DFT results

formula; system; method; remark; solution energy (taking up rock-salt BaO and giving off monoclinic ZrO2) [eV per Ba]; change on doping in the vacuum-level step (face near the dopants minus far face) [eV]
unsupported (101) nanosheet comprising 6 cationic layers of t-ZrO2 (P42/nmc); hkl for a 3.6 × 3.6 × 5.2 Å cell, adsorbate-free, 1 Zr → Ba substitution + 1 O vacancy per 45 Å² cell, Ba in cation layer 2 (surface = 1); r²SCAN on r²SCAN+rVV10 geometries; not checked against measurements; 0.190; -0.56